Calculated properties

Q: What does SG4 give for GaNiGe [P4/nmm, tetragonal]?
A: The density of states within about 0.2 eV of the Fermi energy is 0.381 states/eV per atom.

Task: estimate the mBEEF result for ordered Ga0.5In0.5AlO3 [P-3m1, trigonal].
Answer: average electron effective mass 0.31 m_0

Q: What does GGA-PBEsol give for RhAu [P-6m2, hexagonal]?
A: The V/N is 15.3 A^3/atom.

Q: What does GGA-PBEsol give for ordered ScTe0.5S0.5 [P63/mmc, hexagonal]?
A: The density of states within about 0.2 eV of the Fermi energy is 0.319 states/eV per atom, the Hill-averaged shear modulus GH is 53.94 GPa, the VRH Young's modulus is 134.9 GPa, the elastic stiffness constant C11 is 139.6 GPa, the elastic stiffness constant C12 is 56.99 GPa and the elastic stiffness constant C13 is 65.88 GPa.

Q: What does HSE give for LiGeP [R3m, rhombohedral]?
A: The formation enthalpy is -0.21 eV/atom.

Q: What does SevenNet-0 (machine-learned potential) give for In5NP4 [R3m] (+1.5% uniaxial strain along [0001]) (remark: without LO-TO splitting)?
A: The ω_max(Γ) is 439 1/cm.

Task: estimate the SevenNet-l3i5 (machine-learned potential) result for Zn6ZrMg2 [P6/mmm, hexagonal].
Answer: B0 67 GPa

Task: estimate the rMS-RPBEl result for PtTa [R-3m, rhombohedral].
Answer: V/N 16.2 A^3/atom